Calculated properties

crystal, case, theory, remark, initial-state O 1s binding-energy shift (relative to its element's mean in the defect-free film) [eV], initial-state O 1s binding-energy shift (relative to the same atom without the defect) [eV]
amorphous InGaZnO₄, "O atom (bonded to 1 In, 1 Ga and 1 Zn; to 1 In, 1 Ga and 2 Zn without the defect; 2.66 Å from the defect) at an O vacancy holding one H (charge +1; as H on metal; the missing O was bonded to 1 In, 1 Ga and 1 Zn; nearest metals Ga at 1.7 Å, Zn at 2.1 Å, In at 2.3 Å, Zn at 2.8 Å and Zn at 3.0 Å)", r2SCAN, "not checked against measurements; a learned potential made the glass; without the cell's charged background, about 0.2 eV higher per unit of positive charge; with the core hole its sign may differ", 0.16, 0.33
amorphous oxide of In and Zn in the atomic ratio 1:5, "O atom (bonded to 4 Zn; 3.32 Å from the defect) at interstitial H (charge +1; as a hydroxyl; nearest metals Zn at 2.4 Å, In at 2.8 Å, Zn at 2.8 Å, Zn at 2.8 Å and In at 2.9 Å)", r2SCAN, "not checked against measurements; a learned potential made the glass; includes a lasting rearrangement of the glass; without the cell's charged background, about 0.2 eV higher per unit of positive charge; with the core hole its sign may differ", 0.20, 0.00
amorphous In-Ga-Zn oxide (In:Ga:Zn = 4:2:3), "O atom (bonded to 1 Ga and 2 Zn; 2.53 Å from the defect) at an O vacancy holding one H (charge -1; as H on metal; the missing O was bonded to 2 In and 1 Zn; nearest metals In at 1.7 Å, In at 2.1 Å, Zn at 2.1 Å, In at 3.4 Å and In at 3.5 Å)", r2SCAN, "not checked against measurements; a learned potential made the glass; metals trap two of the electrons, and in HSE06 such forms are almost never as stable as charge +1; without the cell's charged background, about 0.2 eV higher per unit of positive charge; with the core hole its sign may differ", -0.71, -0.20
amorphous In-Ga-Zn oxide (In:Ga:Zn = 1:1:4), "O atom (bonded to 1 In, 1 Ga and 2 Zn; 3.67 Å from the defect) at an O vacancy (charge +2; the missing O was bonded to 1 Ga and 3 Zn; nearest metals Zn at 2.2 Å, Zn at 2.4 Å, Ga at 2.4 Å, Zn at 2.6 Å and Ga at 3.1 Å)", r2SCAN, "not checked against measurements; a learned potential made the glass; without the cell's charged background, about 0.2 eV higher per unit of positive charge; with the core hole its sign may differ", 0.24, 0.20
amorphous oxide of In and Ga in the atomic ratio 2:1, "O atom (bonded to 2 In and 1 Ga; 3.93 Å from the defect) at interstitial H (charge +1; as a hydroxyl; nearest metals In at 2.6 Å, In at 2.6 Å, In at 2.9 Å, In at 3.2 Å and Ga at 3.4 Å)", r2SCAN, "not checked against measurements; a learned potential made the glass; without the cell's charged background, about 0.2 eV higher per unit of positive charge; with the core hole its sign may differ", -0.51, 0.12
amorphous In-Ga-Zn oxide (In:Ga:Zn = 2:1:1), "O atom (bonded to 2 In and 1 Zn; 3.96 Å from the defect) at interstitial H (charge +1; as a hydroxyl; nearest metals Zn at 2.4 Å, Ga at 2.5 Å, In at 2.7 Å, Zn at 2.8 Å and Ga at 3.1 Å)", r2SCAN, "not checked against measurements; a learned potential made the glass; without the cell's charged background, about 0.2 eV higher per unit of positive charge; with the core hole its sign may differ", -0.36, -0.03